| crystal | symmetry | system | method | remark | E_f [eV/atom] |
|---|---|---|---|---|---|
| TaNbSn4Se12 | - | sheet | PBEsol | - | -0.44 |
| hexagonal CsMgCl3 | P63/mmc | - | PET-OMAD-S (machine-learned potential) | - | -2.03 |
| YScInGaN4 | P2/m | - | SevenNet-l3i5 (machine-learned potential) | - | -0.80 |
| rhombohedral TlBiSeTe | R3m, rhombohedral | - | optB88-vdW | doubtful: it includes the strain energy of another functional's geometry | -0.39 |